Computed values

Boltzmann equation in PET-OMat, on a structure that the potential relaxed and DFT didn't predicts that BeWOF4 (P4/n) (temperature: 300) has a coherence fraction κC/κL at 300 K (MLIP, BTE) of 9.00 %, a τ_4ph⁻¹/τ_tot⁻¹ for heat-carrying phonons at T = 300 K (machine-learned potential, Boltzmann equation) of 21.6 %, a phonon mean free path at which the normalized cumulative κL reaches 0.5 (BTE with an MLFF, T = 300 K) of 13.4 nm, a BTE-calculated a-axis lattice thermal conductivity κL at T = 300 K using a machine learning potential (MLP) of 3.79 W m⁻¹ K⁻¹, a b-axis lattice thermal conductivity at 300 K (machine-learned interatomic potential, phonon BTE) of 3.79 W m⁻¹ K⁻¹ and a c-axis lattice thermal conductivity at 300 K from the Boltzmann transport equation with a machine-learned potential of 5.58 W m⁻¹ K⁻¹.